formula, space group, functional, reflectivity (450 nm) [%], reflectivity (550 nm) [%], reflectivity (633 nm) [%], reflectivity (650 nm) [%]
Ca3Pt7Cu2, "R-3m, rhombohedral", r2SCAN, 55, 61, 63, 63
Au5Sn2Sb2, "C2/m, monoclinic", r2SCAN+rVV10, 62, 63, 63, 63